Simulation summary

Al4BiSb3 (#31) by r²SCAN+rVV10 => theoretical least direct gap 1.18 eV
CaAuC4 (Pmma) by r²SCAN => formation energy -0.22 eV per atom
PtSbAs(111) slab (#61) by r²SCAN+rVV10 => surface energy 1.45 J/m²
BaAc2Al2TiO9 (P3m1) by r²SCAN => density 7.77 g/cm³, energy above competing phases 15 meV/atom, cohesive energy 6.62 eV/atom
GeWO4 (#52) by r²SCAN => density 6.75 g/cm³, energy above competing phases 77 meV/atom, cohesive energy 5.80 eV/atom
Ba5Ru4O15 (#166) by r²SCAN => density 6.60 g/cm³, energy above competing phases -14 meV/atom, cohesive energy 5.32 eV/atom
Tl(OH)F2·H2O(20-1) slab (#8) by r²SCAN+rVV10 (remark: may be polar) => surface energy 0.59 J/m²
NiB (P42/nmc), (113) surface, no spin by r²SCAN => work function 5.17 eV